## SnZn6SSe6 (R3m)
GGA-PBEsol results
formation energy from the elements: -0.41 eV atom⁻¹

## Ti2Fe2Co2AlGa (P-4m2), on the lattice of Ti2Fe2Ir2AlGa
r²SCAN results
arithmetic mean of the Voigt and Reuss shear moduli: 108.9 GPa
aggregate Young's modulus Y (VRH): 256.6 GPa
elastic modulus C11: 278.8 GPa
elastic modulus C12: 58.45 GPa
elastic modulus C13: 61.80 GPa

## Sn4CuAuPd2 (P312)
DFT-LDA results
remark: doubtful: it includes the strain energy of another functional's geometry
formation energy from the elements: -0.28 eV atom⁻¹

## Os3YB2 (P6/mmm)
HSE results
formation energy from the elements: -0.39 eV atom⁻¹

## Al9V2Sr (P6/mmm)
GGA-PBEsol results
DOS near EF (about ±0.4 eV): 0.518 states/eV per atom

## In5NAs2Sb2 (R3m)
MS1 results
volume per atom: 28.4 Å3/atom

## NiTa7 (Im-3m)
r²SCAN results
mass density: 16.11 g/cm3
average nearest-neighbor distance: 2.810 Å
lattice parameter along the a axis: 6.488 Å
mean bond length between the Ta site and its 8 nearest neighbours: 2.810 Å

## TiAgCu3Te4 (I222), biaxial ε∥ = -1.6%, (001) plane
ωB97X results
computed smallest direct gap: 5.723 eV